First-principles data

Q: What does r²SCAN give for the (100) facet of Sr3Pd4Sb4 [Immm]?
A: The surface energy is 0.64 J/m2.

Task: estimate the r2SCAN+U+rVV10 result for the (001) surface of orthorhombic CrVO4 [Cmcm].
Answer: surface energy 1.32 J/m2